First-principles data

According to rev-vdW-DF2, Mn in place of one Ru atom 4.2 Å below the Ru(0001) surface has a Mn z-coordinate relative to the top atoms of the clean slab (positive towards vacuum) of -4.19 Å, a Mn off-centering distance of 0.00 Å, a closest manganese–ruthenium contact distance of 2.61 Å, a q_Bader(Mn) of 0.47 e, a change in the slab's magnetic moment of 0.8 μB and a largest host-lattice atomic displacement u_max of 0.04 Å.